DFT results

amorphous InGaZnO4 of low density (4.75 g/cm³), O atom (bonded to 3 In; 3.14 Å from the defect) at an O vacancy (charge 0; the missing O was bonded to 2 In and 1 Zn; nearest metals In at 1.8 Å, Zn at 2.2 Å, In at 2.5 Å, Ga at 3.3 Å and In at 3.6 Å) | DFT-r2SCAN (remark: not checked against measurements; a learned potential made the glass; includes a lasting rearrangement of the glass; with the core hole its sign may differ) | O 1s binding energy shift without final-state effects, relative to the O average in the defect-free film: 0.27 eV | O 1s binding energy shift in the initial-state approximation, relative to the same atom without the defect: 0.33 eV